Computed values

HSE06 on r²SCAN geometries run on amorphous InGaZnO4, O atom (bonded to 3 In and 1 Zn; 3.24 Å from the defect) at an O vacancy (charge 0; the missing O was bonded to 1 In, 1 Ga and 2 Zn; nearest metals In at 1.7 Å, Zn at 1.9 Å, Zn at 2.1 Å, Ga at 2.6 Å and In at 3.3 Å) (remark: such values missed their lab check; a learned potential made the glass) finished: quadrupole coupling C_Q of ¹⁷O = -2.14 MHz